Computed values

Crystal & Case & Functional & Remark & Result \\
\hline
ferroelectric orthorhombic hafnium oxide & Si_Hf–Ta_Hf pair, charge -2, spin 1/2, about C1 symmetry, nucleus: O with 3 Hf at 2.09 to 2.25 Å and 1 Ta at 2.21 Å, 2.21 Å from the atom with the most spin & PBEsol on HSE06 geometries & the electron may be partly the host's own & isotropic ¹⁷O hyperfine constant A_iso 0.90 MHz; anisotropic part b of the ¹⁷O hyperfine interaction (A∥ = a_iso + 2b) -3.71 MHz; nuclear quadrupole coupling constant of ¹⁷O -1.73 MHz; integrated spin magnetization in the atom's Voronoi volume 0.036 electrons \\
α-cristobalite SiO2(101) terminated by 4.9 non-geminal single silanol groups per nm² & reaction O-H* + CoCp(CO)2 → O-Co(CO)2* + CpH (first ligand exchange), 1.63 nm² cell & RPBE//r2SCAN+rVV10 & not checked against measurements & E_ads of the unreacted molecule (negative = bound) 0.04 eV; E_rxn (separated products vs. separated reactants) 1.91 eV; energy change from the separated reactants to the separated products, at the energetically preferred site found 1.45 eV; reaction energy from separated reactants to adsorbed products, before desorption 1.55 eV; energy cost of desorbing the gaseous product from the surface 0.36 eV \\